- saddle point for H migration into the Ni/Si-terminated (111) surface of NiSi, axes b < a < c, the most weakly bound atom of an adsorbed layer of 10.4 H atoms/nm² (8 per cell), with the others left on the surface, between its most stable site up to 2.15 Å deep and that 2.15 to 4.3 Å deep: rev-vdW-DF2 frozen-host vibration frequency of the hydrogen atom for the softer of its two modes transverse to the path 703 1/cm, H vibrational frequency (higher of two transverse modes, frozen lattice) 2009 1/cm
- subsurface interstitial H under the Co/Si-terminated CoSi2(110) surface, 1.2 H atoms/nm², most stable site up to 2.15 Å deep: rev-vdW-DF2 lowest of the three vibrational frequencies of H (host atoms fixed) 647 1/cm, second lowest of the three H normal-mode frequencies in a rigid host 704 1/cm, vibrational wavenumber of H in the frozen host (highest of its three modes) 1861 1/cm
- transition state for diffusion of H into the stepped Mo(321) surface, adsorbed hydrogen at 10.8 atoms per nm² (6 per cell), only the most loosely bound atom going subsurface, between its most favorable sites on the surface and at most 2.15 Å below it: rev-vdW-DF2 frozen-host vibration frequency of the hydrogen atom for the softer of its two modes transverse to the path 1522 1/cm, H vibrational frequency (higher of two transverse modes, frozen lattice) 1995 1/cm
- interstitial H impurity in the subsurface of Ir(211) (stepped), areal hydrogen concentration 1.4 nm⁻², lowest-energy configuration with the atom 2.15–4.3 Å below the surface: rev-vdW-DF2 lowest of the three vibrational frequencies of H (host atoms fixed) 333 1/cm, second lowest of the three H normal-mode frequencies in a rigid host 357 1/cm, vibrational wavenumber of H in the frozen host (highest of its three modes) 396 1/cm
- H adsorbed on Nb(110), 1.6 H atoms per nm², energetically preferred site: rev-vdW-DF2 lowest of the three vibrational frequencies of H (host atoms fixed) 860 1/cm, second lowest of the three H normal-mode frequencies in a rigid host 965 1/cm, vibrational wavenumber of H in the frozen host (highest of its three modes) 977 1/cm
- atomic hydrogen adsorbed on the Al–Ni-terminated (110) surface of NiAl, H coverage 10.0 atoms/nm² (7 per cell), most weakly bound adatom at its most stable site, the rest staying adsorbed: rev-vdW-DF2 lowest of the three vibrational frequencies of H (host atoms fixed) 555 1/cm, second lowest of the three H normal-mode frequencies in a rigid host 754 1/cm, vibrational wavenumber of H in the frozen host (highest of its three modes) 1430 1/cm
- subsurface interstitial H under the Rh(110) surface, 1.6 H atoms/nm², most stable site up to 2.15 Å deep: rev-vdW-DF2 lowest of the three vibrational frequencies of H (host atoms fixed) 596 1/cm, second lowest of the three H normal-mode frequencies in a rigid host 720 1/cm, vibrational wavenumber of H in the frozen host (highest of its three modes) 976 1/cm
- transition state for diffusion of H into the Ru/Si-terminated CsCl-type RuSi(110) surface, 1.4 H/nm², most stable subsurface site at depth ≤ 2.15 Å ↔ most stable site at depth 2.15–4.3 Å: rev-vdW-DF2 frozen-host vibration frequency of the hydrogen atom for the softer of its two modes transverse to the path 1151 1/cm, H vibrational frequency (higher of two transverse modes, frozen lattice) 1456 1/cm
- H/W(110) penetration TS, 1.8 H/nm², most stable surface site ↔ most stable subsurface site within the top 2.15 Å: rev-vdW-DF2 frozen-host vibration frequency of the hydrogen atom for the softer of its two modes transverse to the path 1563 1/cm, H vibrational frequency (higher of two transverse modes, frozen lattice) 1791 1/cm
- single H atom inserted into amorphous Ti₆₀Ni₄₀, single-cell value, site of lowest energy, neighbors Ti (1.85 Å), Ti (1.87 Å), Ti (1.89 Å), Ti (1.89 Å): r2SCAN (remark: a learned potential made the glass) lowest of the three H vibrational frequencies with host atoms fixed 1136 1/cm, middle of the three H normal-mode frequencies in a rigid host 1279 1/cm, vibrational frequency ν_max of H (highest of 3 modes, fixed host) 1323 1/cm